First-principles data

Task: estimate the PBEsol result for CaSc2Ni (space group P4/mmm).
Answer: volume 22.6 Å³ per atom